## MoTe2 (P21/m), at 300 K
r2SCAN+rVV10 results
frequency below which phonons contribute 50% of κ_L: 44 1/cm
frequency below which phonons contribute 90% of κ_L: 88 1/cm

## Sc2S3 (R-3), at 300 K
r²SCAN results
frequency below which phonons contribute 50% of κ_L: 65 1/cm
frequency below which phonons contribute 90% of κ_L: 166 1/cm

## K2Ti4O9 (C2/m), at 600 K
r²SCAN results
frequency below which phonons contribute 50% of κ_L: 99 1/cm
frequency below which phonons contribute 90% of κ_L: 563 1/cm

## TaAs (I4_1md), at 600 K
r²SCAN results
frequency below which phonons contribute 50% of κ_L: 72 1/cm
frequency below which phonons contribute 90% of κ_L: 133 1/cm

## SnGe7 (P-43m), at 600 K
r²SCAN results
frequency below which phonons contribute 50% of κ_L: 47 1/cm
frequency below which phonons contribute 90% of κ_L: 125 1/cm

## BaNi(SeO4)2 (R-3), at 600 K
r2SCAN+U results
frequency below which phonons contribute 50% of κ_L: 53 1/cm
frequency below which phonons contribute 90% of κ_L: 179 1/cm

## Sr5Ga6O14 (P2_1/c), at 300 K
r²SCAN results
frequency below which phonons contribute 50% of κ_L: 46 1/cm
frequency below which phonons contribute 90% of κ_L: 242 1/cm

## ordered ZnSe0.5S0.5 (P-4m2), at 600 K
r²SCAN results
frequency below which phonons contribute 50% of κ_L: 41 1/cm
frequency below which phonons contribute 90% of κ_L: 89 1/cm